DFT results

When the reaction Hf(NEtMe)4 → Hf(NEtMe)3* + NEtMe* (opening one of the surface's Si-N bonds; Hf(NEtMe)4 = tetrakis(ethylmethylamido)hafnium) on non-crystalline Si$_3$N$_4$ with areal densities of 4.3 F and 4.3 NH per square nanometre (surface cell area 1.16 nm²) is calculated with r2SCAN+rVV10 (remark: its edge-sharing tetrahedra may be unusually reactive; one patch of a glass that a learned potential made; the slab has a lower form), the bond distance of the new Hf-N bond in the final state is 2.09 Å and the bond distance of the new N-Si bond in the final state is 1.70 Å.